Formula	Symmetry	Theory	Remark	Magnetic moment per atom [μ_B/atom]
rhombohedral MgTiN$_2$	R$\bar{3}$m	DFT-HSE06	-	0.0
rhombohedral CsYSc$_4$Zr$_2$N$_8$	R$\bar{3}$m	DFT-r2SCAN	-	0.0
hexagonal Zr$_2$TeI$_2$	P$\bar{6}$2c	rev-vdW-DF2	-	0.0
hexagonal Zr$_2$Cu$_2$As$_3$	P6$_3$/mmc	DFT-r2SCAN	-	0.0
Ba2PdO2N	Immm	DFT-r2SCAN	the magnetic order is undecided	0.2
Sc12Co6Bi	Im-3	DFT-r2SCAN	the magnetic order is undecided	0.0
Na4IrO5	I4	DFT-r2SCAN	-	0.0
rhombohedral neodymium oxide	R$\bar{3}$	DFT-r2SCAN	4f moments left out	0.0
trigonal Mo$_2$Te$_3$Se	P3m1	r2SCAN+rVV10	-	0.0
monoclinic Nb$_2$Mn$_2$FeSi	C2/m	DFT-r2SCAN	-	0.0
rhombohedral Ti$_5$C$_4$Bi	R$\bar{3}$m	DFT-r2SCAN	the magnetic order is undecided	0.0
monoclinic CoVO$_4$	Cc	r2SCAN+U	-	0.0